Simulation summary

At the r²SCAN+rVV10 level, C18H28FeN14O2Se2 (P-1, #2) shows a field gradient Vzz (Se) of 57.2 ×10²¹ V/m² and a field gradient's asymmetry (Se) of 0.01.
According to r²SCAN, BaPdIn4 (Pmma) has a field gradient Vzz (Ba) of -4.76 ×10²¹ V/m², a field gradient's asymmetry (Ba) of 0.54, a quadrupole coupling size (Ba) of 27.2 MHz, a highest NQR line (Ba) of 14.2 MHz, a field gradient Vzz (Pd) of 1.56 ×10²¹ V/m² and a field gradient's asymmetry (Pd) of 0.49.
At the r²SCAN level, Rh4SrAs3 (P4/mmm, #123) shows a field gradient Vzz (Sr) of -3.61 ×10²¹ V/m², a field gradient's asymmetry (Sr) of 0.00, a quadrupole coupling size (Sr) of 26.6 MHz, a highest NQR line (Sr) of 4.44 MHz, a field gradient Vzz (Rh) of 0.64 ×10²¹ V/m² and a field gradient's asymmetry (Rh) of 0.24.
According to r²SCAN+rVV10, C8H7NO4S (P-1, #2) has a field gradient Vzz (N) of -2.38 ×10²¹ V/m², a field gradient's asymmetry (N) of 0.25, a quadrupole coupling size (N) of 1.18 MHz, a highest NQR line (N) of 0.956 MHz, a field gradient Vzz (S) of -22.1 ×10²¹ V/m² and a field gradient's asymmetry (S) of 0.86.
At the r²SCAN+U level, ZnCuP2O7 (P-1, #2) shows a field gradient Vzz (Cu) of -17.7 ×10²¹ V/m², a field gradient's asymmetry (Cu) of 0.12, a quadrupole coupling size (Cu) of 94.2 MHz, a highest NQR line (Cu) of 47.2 MHz, a field gradient Vzz (Zn) of 5.86 ×10²¹ V/m² and a field gradient's asymmetry (Zn) of 0.45.
At the r²SCAN level, Sn2Mn3 (R-3m, #166) shows a field gradient Vzz (Mn) of -3.37 ×10²¹ V/m², a field gradient's asymmetry (Mn) of 0.69, a quadrupole coupling size (Mn) of 26.9 MHz and a highest NQR line (Mn) of 7.49 MHz.
According to r²SCAN, Li6NICl2 (C2/m, #12) has a field gradient Vzz (N) of 0.66 ×10²¹ V/m², a field gradient's asymmetry (N) of 0.32, a quadrupole coupling size (N) of 0.327 MHz, a highest NQR line (N) of 0.271 MHz, a field gradient Vzz (I) of -16.4 ×10²¹ V/m² and a field gradient's asymmetry (I) of 0.27.
According to r²SCAN, Li2Sn3P4O14 (P-1, #2) has a field gradient Vzz (Li) of 0.13 ×10²¹ V/m², a field gradient's asymmetry (Li) of 0.92, a quadrupole coupling size (Li) of 0.126 MHz and a highest NQR line (Li) of 0.071 MHz.
According to r²SCAN+rVV10, AgCeRbS3 (Cmcm, #63) has a field gradient Vzz (Rb) of 2.10 ×10²¹ V/m², a field gradient's asymmetry (Rb) of 0.02, a quadrupole coupling size (Rb) of 6.77 MHz, a highest NQR line (Rb) of 3.39 MHz, a field gradient Vzz (Ag) of -3.72 ×10²¹ V/m² and a field gradient's asymmetry (Ag) of 0.41.
According to r²SCAN, Zr12PdZn3 (P4/mmm) has a field gradient Vzz (Pd) of -1.44 ×10²¹ V/m², a field gradient's asymmetry (Pd) of 0.00, a quadrupole coupling size (Pd) of 23.0 MHz and a highest NQR line (Pd) of 6.89 MHz.
At the r²SCAN level, W3TiP4 (Pm, #6) shows a field gradient Vzz (Ti) of 1.89 ×10²¹ V/m², a field gradient's asymmetry (Ti) of 0.58, a quadrupole coupling size (Ti) of 11.3 MHz and a highest NQR line (Ti) of 2.34 MHz.
At the r²SCAN level, AlInYLa (P4mm, #99) shows a field gradient Vzz (La) of -4.25 ×10²¹ V/m², a field gradient's asymmetry (La) of 0.00, a quadrupole coupling size (La) of 21.2 MHz, a highest NQR line (La) of 4.54 MHz, a field gradient Vzz (Y) of 1.91 ×10²¹ V/m² and a field gradient's asymmetry (Y) of 0.00.
According to r²SCAN, La6RhIr2 (C2/c) has a field gradient Vzz (Rh) of 2.66 ×10²¹ V/m² and a field gradient's asymmetry (Rh) of 0.28.
According to r²SCAN+rVV10, Rb6AuI2Br3 (C2/m) has a field gradient Vzz (I) of 1.61 ×10²¹ V/m², a field gradient's asymmetry (I) of 0.84, a quadrupole coupling size (I) of 26.8 MHz and a highest NQR line (I) of 7.29 MHz.
According to r²SCAN, In3MgCa2 (Fmmm, #69) has a field gradient Vzz (Mg) of 2.12 ×10²¹ V/m², a field gradient's asymmetry (Mg) of 0.01, a quadrupole coupling size (Mg) of 10.2 MHz and a highest NQR line (Mg) of 3.07 MHz.
According to r²SCAN, YLa3S4 (Cmmm, #65) has a field gradient Vzz (Y) of 0.59 ×10²¹ V/m² and a field gradient's asymmetry (Y) of 0.19.